We ran DFT (r2SCAN) on Pd$_2$Sb in P-62m, No. 189 and found that its formation energy from the elements is -0.41 eV/atom.